{"compound": "Cd3SeS2", "space_group": "Imm2", "system": "(100) facet, film thickness 10.4 Å", "method": "HSE06@PBE", "electron affinity [eV]": 4.17}
{"compound": "ditantalum pentoxide (Ta2O5)", "space_group": "Cmmm", "system": "(010) facet, film thickness 13.1 Å", "method": "DFT (PBE)", "electron affinity [eV]": 4.67, "measured": "Ta2O5 (phase not stated): electron affinity = 3.3 eV"}